{"formula": "BaO5PtSm2", "sg": "P4/mbm", "xc": "r2SCAN", "rms displacement at 298 K (O, c) [Å]": 0.087, "rms displacement at 298 K (O, perpendicular to c) [Å]": 0.093}
{"formula": "CdMg2Se2Te", "sg": "Cmc21", "xc": "r2SCAN+rVV10", "rms displacement at 298 K (Mg, a) [Å]": 0.132, "rms displacement at 298 K (Mg, b) [Å]": 0.128, "rms displacement at 298 K (Mg, c) [Å]": 0.134, "rms displacement at 298 K (Cd, a) [Å]": 0.138, "rms displacement at 298 K (Cd, b) [Å]": 0.145, "rms displacement at 298 K (Cd, c) [Å]": 0.151}